When V5F17 (C2/m) is calculated with r²SCAN+U, the formation energy is -3.1 eV per atom.